compound & space group & system & functional & remark & result & measured \\
\hline
Mg2LaNbO6 & Fm-3m & - & optB88-vdW & - & theoretical band gap E_g 0.29 eV & - \\
chalcopyrite BeSiN2 & - & - & PBE & - & formation enthalpy -1.22 eV atom⁻¹ & - \\
MnFeNi6 & P4/mmm & - & optB86b-vdW & - & formation enthalpy -0.09 eV atom⁻¹ & - \\
MnTe & Fm-3m & - & HSE06 & - & largest on-site spin moment 4.427 Bohr magnetons & MnTe (NiAs type, P63/mmc): ordered moment 5 μB (for Mn) \\
CrOsO6 & P4/mbm & biaxially strained by -0.5% in the (001) plane & r²SCAN & - & volume per atom 11.8 Å3/atom & - \\
GeSb2Se2Te2 & I-4m2 & at 2 GPa & r²SCAN & - & dilatation ΔV/V -3.638 % & - \\
Sr2RuNbO6 & P4/mmm & - & SevenNet-0 (machine-learned potential) & without LO-TO splitting & highest optical phonon frequency at Γ 703 cm⁻¹ & - \\
L12 MnPt3 & - & - & LDA & - & density of states within about 0.2 eV of the Fermi energy 0.915 states/eV per atom; avg. Fermi velocity v_F 3.730 10⁵ m/s; spin polarization P close to the Fermi level 39.37 %; largest on-site spin moment 3.422 Bohr magnetons & ordered moment 3.6 μB (Cu3Au type, for Mn, 77 K, atomically ordered) \\
CoPtBr4 & - & sheet & optB86b-vdW & - & work function φ 5.09 eV & - \\
ordered Si3.5Ge0.5C3 & R3m & P = 1 GPa & rev-vdW-DF2 & - & volume per atom 11.9 Å3/atom & - \\
SnGe2Si3N8 & Pm & - & r²SCAN+rVV10 & - & theoretical direct band gap 2.950 eV & - \\
KMgNdHg & F-43m & - & PBEsol & - & volume per atom 30.6 Å3/atom & - \\